First-principles data

Calculations on hexagonal Nb<sub>3</sub>AlC<sub>2</sub> in P6<sub>3</sub>/mmc ((0001) biaxial strain, ε = +1%) with CHGNet 0.3.0 (machine-learned potential) yield an energy relative to the unstrained cell of 1.127 meV/atom and a mean in-plane stress, positive in tension of 1.330 GPa.